Calculated properties

Rh(acac)3* -> Rh(CH3C(O)CHC(CH2)O)(acac)2* + H* on Rh(111), Al precoverage 11.4 per nm², 1.57 nm² cell, acac: acetylacetonate by optB88-vdW//rev-vdW-DF2 (remark: the same calculation in rev-vdW-DF2 missed its lab check on clean surfaces' barriers; the surface itself rearranges; the layer has a lower arrangement that the search missed; the search may have missed a lower arrangement of the layer) => intrinsic activation energy of the surface step, from the adsorbed reactant 0.83 eV